Computed values

Task: estimate the HSE result for silicon-site beryllium (Be_Si) in 4H-silicon carbide (space group P63mc) (4H, q = 0, S = 1, Si(h) site, approx. Cs symmetry) (remark: such values missed their lab check; not corrected for spin contamination).
Answer: DSS 2030 MHz and magnitude of the transverse zero-field splitting from dipolar spin-spin coupling alone 423 MHz